{"formula": "LuO₈Si₂Ta", "sg": "I4̄m2, No. 119", "xc": "r2SCAN", "calculated widest gap near the Fermi level [eV]": 3.990, "calculated gap between filled and empty levels [eV]": 3.990}
{"formula": "Cd₂PbSTe₂(112̄0) surface", "sg": "P3m1, No. 156", "case": "7.0 Å thick film", "xc": "r2SCAN", "surface energy [J/m2]": 0.2}
{"formula": "Hf₂Se₃Te", "sg": "P2/m, No. 10", "case": "neutral V_{Se} defect (site 3 of 3), calculated in a cell of 24 atoms", "xc": "r2SCAN+D3(BJ)", "mean outward shift of the defect site's first shell of neighbours [Å]": 0.071, "largest shift of a host atom [Å]": 0.134}
{"formula": "CaRu₄Sn₆", "sg": "I4̄2m, No. 121", "xc": "PET-OMAD-S (machine-learned potential)", "lowest optical phonon at the zone centre (negative if imaginary) [cm⁻¹]": 74.55}
{"formula": "Cu₂Pd₃V", "case": "(101)-oriented film, ~13 Å thick ({301} of the parent tetragonal lattice), outermost Cu replaced by Ag", "xc": "PBEsol", "density of states within about 0.2 eV of the Fermi level [states/eV per atom]": 0.745}
{"formula": "Ni4Cu3Zn", "sg": "I4/mmm", "case": "(100) surface, 9.9 Å film", "xc": "r2SCAN", "surface energy [J/m2]": 2.0}
{"formula": "AuIn₄Rh₅", "sg": "P4/mmm, No. 123", "case": "neutral Rh_{Au} defect, calculated in a cell of 40 atoms", "xc": "r2SCAN", "mean outward shift of the defect site's first shell of neighbours [Å]": -0.054, "largest shift of a host atom [Å]": 0.097}
{"formula": "Sc3HfCu2", "sg": "P4mm", "xc": "r2SCAN", "transverse speed of sound in a polycrystal [km/s]": 2.597, "elastic Debye temperature [K]": 321.2}